| Compound | Space group | Theory | Remark | net spin moment [Bohr magnetons per atom] |
|---|---|---|---|---|
| bismuth tellurochloride | P$\bar{3}$m1, No. 164 | r²SCAN+rVV10 | - | 0.00 |
| Ba2MnCl6 | Fm-3m | r²SCAN+U | - | 0.00 |
| Y2Cu2O5 | C2/c | r²SCAN | the magnetic order is undecided | 0.22 |
| K4BiBr | I41/amd | r²SCAN+rVV10 | - | 0.00 |
| GdAl$_3$ | R$\bar{3}$m, No. 166 | r²SCAN | - | 0.00 |
| IrTeBr | P2$_1$3, No. 198 | optB86b-vdW | - | 0.00 |
| RbTlS | F$\bar{4}$3m, No. 216 | r²SCAN+rVV10 | - | 0.00 |
| ordered K$_{0.5}$Na$_{0.5}$LaO$_2$ | Pmma, No. 51 | r²SCAN+rVV10 | - | 0.00 |
| Rb$_2$FeCrF$_6$ | I4/mmm, No. 139 | r²SCAN+U | - | 0.00 |
| satterlyite (Fe$_2$(PO$_4$)(OH)) | - | r²SCAN+U | - | 0.00 |
| KLaNbMoO$_6$ | C2/m, No. 12 | r²SCAN | - | 0.00 |
| KNiCoTe$_2$ | I$\bar{4}$m2, No. 119 | r²SCAN+rVV10 | - | 0.00 |
| KCuMn$_3$S$_4$ | Cmme, No. 67 | r²SCAN | - | 1.67 |
| Sr2YSi6 | I41/amd | r²SCAN | - | 0.00 |
| WSb$_2$O$_6$ | P2$_1$/c, No. 14 | r²SCAN+D4 | - | 0.00 |
| ZrSnS$_3$ | Pnma, No. 62 | r²SCAN+rVV10 | - | 0.00 |